Simulation summary

## CsScMo$_{2}$O$_{8}$ (cesium scandium double molybdate) (space group No. 164)
r2SCAN results
bulk modulus: 30 GPa

## olivine-type Mg$_{2}$GeSe$_{4}$
r2SCAN+rVV10 results
lattice thermal conductivity along the most conductive direction at room temperature (BTE, r2SCAN): 4.13 W/(m K)